DFT results

At the DFT-r2SCAN level, ZrAgInSn (Pmmm) shows a volume of 21.0 Å³/atom.